Compound	Symmetry	Case	Method	Remark	Result
rhombohedral CdBr2	R-3m, #166	-	DFT (LDA)	-	harmonic average of the effective mass of holes over crystal directions 1.121 mₑ
monoclinic Rb2ZnAsH	P21/m, #11	-	BEEF-vdW	doubtful	harmonic average of the effective mass of holes over crystal directions 1.964 mₑ
Cd4HgTe5	I-4m2	-	DFT (r2SCAN)	-	harmonic average of the effective mass of holes over crystal directions 0.162 mₑ
monoclinic Bi4Sb2Se4Te5	Cm, #8	free-standing 2D crystal, 2 ML	r²SCAN+D3(BJ)	-	harmonic average of the effective mass of holes over crystal directions 1.434 mₑ
monoclinic Cd2Ge2P3As	C2, #5	-	DFT (PBEsol)	-	harmonic average of the effective mass of holes over crystal directions 0.104 mₑ; VRH shear modulus G 34.78 GPa; polycrystalline Young's modulus (Hill) 89.53 GPa; Poisson's ratio νH in the Hill approximation 0.287; polycrystalline P-wave velocity 4.881 km s⁻¹; transverse sound velocity vt of the polycrystalline aggregate 2.667 km s⁻¹
trigonal KCdSbCl6	P312, #149	-	r²SCAN+SOC	doubtful	harmonic average of the effective mass of holes over crystal directions 5.535 mₑ
triclinic Cu4Hg2Si2S4Te3Se	P1, #1	-	DFT (r2SCAN)	-	harmonic average of the effective mass of holes over crystal directions 0.213 mₑ; mixing enthalpy with respect to C2 Cu2HgSiS2Se2 and C2 Cu2HgSiS2Te2 5.609 meV atom⁻¹
SrGe2I6	C2/m	-	DFT (LDA)	doubtful	harmonic average of the effective mass of holes over crystal directions 0.850 mₑ
rhombohedral La3In3Sc2O12	R3, #146	-	DFT (PBEsol)	doubtful	harmonic average of the effective mass of holes over crystal directions 5.030 mₑ
YAlCO	P63mc	-	r²SCAN+D3(BJ)	-	harmonic average of the effective mass of holes over crystal directions 0.632 mₑ
SnGeBi2Se5	Cm	-	DFT (r2SCAN)	-	harmonic average of the effective mass of holes over crystal directions 0.310 mₑ
Ag2TlAsS4	I222	-	WC	-	harmonic average of the effective mass of holes over crystal directions 0.441 mₑ
rhombohedral CsRbScAgF6	R3, #146	-	DFT (LDA)	doubtful	harmonic average of the effective mass of holes over crystal directions 2.258 mₑ
tetragonal Ca4GeTe4S	I4, #79	-	TASK	-	harmonic average of the effective mass of holes over crystal directions 0.743 mₑ
CsTaAsPO8	Cm	-	DFT (LDA)	doubtful	harmonic average of the effective mass of holes over crystal directions 4.261 mₑ
Mg2NiPdO6	R3	-	TM	-	harmonic average of the effective mass of holes over crystal directions 4.464 mₑ; mixing enthalpy with respect to R-3 MgNiO3 and R-3 MgPdO3 6.631 meV atom⁻¹